DFT results

crystal & symmetry & system & functional & result \\
\hline
monoclinic Cs$_2$TaClF$_6$ & C2/m, monoclinic & - & r2SCAN meta-GGA & effective mass of holes at 3° to the a-axis 27 m0; m*$_h$,b 30 m0 \\
tetragonal MgIr$_2$Si$_2$ & I4/mmm, tetragonal & - & r2SCAN meta-GGA & principal component of the electric field gradient at the magnesium site 1.65 ×10²¹ V/m²; EFG asymmetry parameter η at the Mg site 0.00; magnitude of the Mg quadrupole coupling constant 7.94 MHz; Mg NQR frequency ν$_{NQR}$ (highest line) 2.38 MHz; principal component of the electric field gradient at the silicon site -2.00 ×10²¹ V/m²; EFG asymmetry parameter η at the Si site 0.00 \\
tetragonal Cs$_9$GaO$_4$ & I4/mcm, tetragonal & - & r2SCAN+rVV10 & Bader partial charge averaged over Cs sites 0.43 e; Bader partial charge averaged over Ga sites 1.77 e; Bader partial charge averaged over O sites -1.42 e \\
monoclinic Sr$_3$Mn$_2$PuO$_9$ & C2/m, monoclinic & - & HSE06 hybrid DFT & calculated bandgap energy 1.39 eV \\
tetragonal Ca$_2$Rh$_4$AuSb$_3$ & P$\bar{4}$m2, tetragonal & - & r2SCAN meta-GGA & real part of the relative permittivity at 633 nm -3.1; ε$_2$ at 633 nm 13 \\
orthorhombic Co$_2$Ir & Immm, orthorhombic & 193Ir Mössbauer spectrum & r2SCAN meta-GGA & Ir IS vs. Ir metal 0.64 mm/s \\
MgSe2O7 & P-1 & - & r2SCAN shifted to the HSE06 gap & optical absorption edge at 1 μm⁻¹ (direct transitions only) 5.92 eV; calculated absorption onset energy minus bandgap 0.64 eV; optical absorption edge at 10 μm⁻¹ (direct transitions only) 6.32 eV; α$_{dir}$(589 nm) 0.00 per μm; ideal solar cell efficiency for a 0.5 μm thick absorber with direct absorption only 0.0 % \\
LaInGe2 & P4/mmm & - & r2SCAN meta-GGA & C$_{11}$ 105 GPa; C$_{12}$ 49.7 GPa; C$_{13}$ 44.4 GPa; C$_{33}$ 118 GPa; C$_{44}$ 41.5 GPa; C$_{66}$ 39.5 GPa \\
orthorhombic Sr$_3$Ni$_6$Si$_2$P$_4$ & Immm, orthorhombic & - & r2SCAN meta-GGA & lightness in the CIE L*a*b* color space 73; a* (CIELAB colour) 3; CIELAB b* 15; CIELAB chroma C* 15 \\
cubic Au$_4$SnSb$_3$ & Pm$\bar{3}$m, cubic & - & r2SCAN meta-GGA & gold 5d occupation number per atom 9.6; centre of gravity of the occupied Au 5d states with respect to the Fermi energy -4.88 eV; tin 5s occupation number per atom 1.8; centre of gravity of the occupied Sn 5s states with respect to the Fermi energy -7.08 eV; tin 5p occupation number per atom 2.5; centre of gravity of the occupied Sn 5p states with respect to the Fermi energy -3.54 eV \\
monoclinic InSn$_3$ & P2$_1$/m, monoclinic & - & r2SCAN meta-GGA & average QTAIM atomic volume of In 27.4 Å3; average QTAIM atomic volume of Sn 28.9 Å3 \\
Li2LaCeSe4 & P2/m & - & r2SCAN+rVV10 & E_above_hull 36 meV per atom; cohesion energy 4.76 eV/atom; crystallographic density D$_x$ 4.99 g/cm³ \\
Y3Mg2Cu3 & P63/mcm & - & r2SCAN meta-GGA & principal component of the electric field gradient at the copper site 3.03 ×10²¹ V/m²; EFG asymmetry parameter η at the Cu site 0.29; magnitude of the Cu quadrupole coupling constant 16.1 MHz; Cu NQR frequency ν$_{NQR}$ (highest line) 8.18 MHz \\
monoclinic NSe$_2$Cl$_3$ & P2$_1$/c, monoclinic & - & r2SCAN+rVV10 & N–Se nearest-neighbor distance 1.73 Å; Se–Cl nearest-neighbor distance 2.19 Å \\
tetragonal Cs$_2$SrSnBr$_6$ & P4/mmm, tetragonal & - & r2SCAN+rVV10 & Bader partial charge averaged over Cs sites 0.89 e; Bader partial charge averaged over Sr sites 1.56 e; Bader partial charge averaged over Sn sites 1.20 e; Bader partial charge averaged over Br sites -0.76 e \\
C15 ZrFe$_2$ & - & - & r2SCAN meta-GGA & partial DOS of Zr 4d states at E$_F$ per eV and Zr atom 0.57; partial DOS of Fe 3d states at E$_F$ per eV and Fe atom 0.42 \\
triclinic FrTaSiS$_5$ & P$\bar{1}$, triclinic & - & r2SCAN+rVV10 & principal component of the electric field gradient at the francium site -7.66 ×10²¹ V/m²; EFG asymmetry parameter η at the Fr site 0.74; principal component of the electric field gradient at the tantalum site 10.0 ×10²¹ V/m²; EFG asymmetry parameter η at the Ta site 0.41; magnitude of the Ta quadrupole coupling constant 768 MHz; Ta NQR frequency ν$_{NQR}$ (highest line) 162 MHz \\
La3CoSiS7 & P63, No. 173 & - & r2SCAN meta-GGA & Si–S nearest-neighbor distance 2.09 Å; Co–S nearest-neighbor distance 2.51 Å; La–S nearest-neighbor distance 2.85 Å \\
monoclinic RbCoIrS$_3$ & P2$_1$/m, monoclinic & - & r2SCAN meta-GGA & Co-projected spin moment magnitude from a calculation with spin-orbit coupling 2.10 μ_B \\
cubic CaYAgGe & F$\bar{4}$3m, cubic & - & r2SCAN meta-GGA & 400–700 nm absorption cross section per volume of a sphere in water in the small-particle limit 15 μm²/μm³; 700–1350 nm absorption cross section per volume of a sphere in water in the small-particle limit 6.8 μm²/μm³ \\
hexagonal Ir$_2$Si$_3$ & P6$_3$/mmc, hexagonal & - & HSE06 hybrid DFT & calculated bandgap energy 0.00 eV \\
hexagonal Mg$_3$CoRh$_2$Sn$_3$ & P$\bar{6}$2m, hexagonal & - & r2SCAN meta-GGA & V/N 17.5 Å³/atom \\
hexagonal Sr$_2$ZnSn$_3$ & P6$_3$/mmc, hexagonal & - & r2SCAN meta-GGA & partial DOS of Sr 4d states at E$_F$ per eV and Sr atom 0.099; partial DOS of Zn 3d states at E$_F$ per eV and Zn atom 0.001; partial DOS of Sn 5s states at E$_F$ per eV and Sn atom 0.014; partial DOS of Sn 5p states at E$_F$ per eV and Sn atom 0.037 \\
hexagonal YPt$_2$In & P6$_3$/mmc, hexagonal & - & r2SCAN meta-GGA & Pt–In nearest-neighbor distance 2.75 Å; Y–Pt nearest-neighbor distance 2.99 Å \\